First-principles data

We ran DFT (r2SCAN) on InBi3Ta4O16 in P1 and found that its ⟨ε∞⟩ is 5.465 and its polarization-averaged long-wavelength refractive index is 2.338. When Cl₆KNaTe in P312, #149 is calculated with DFT (r2SCAN), the ⟨ε∞⟩ is 2.876, the polarization-averaged long-wavelength refractive index is 1.696 and the birefringence (ne − no) is -0.054. When AsCaCdH in P6₃mc, #186 (uniaxially strained by +1.5% along [11-20]) is calculated with DFT (PBEsol) (remark: doubtful), the ⟨ε∞⟩ is 9.722 and the polarization-averaged long-wavelength refractive index is 3.118. We ran DFT (PBEsol) on CdTe₄Zn₃ in P-4m2, #115 (biaxially strained by -0.8% in the (001) plane) (remark: doubtful) and found that its ⟨ε∞⟩ is 9.090 and its polarization-averaged long-wavelength refractive index is 3.015.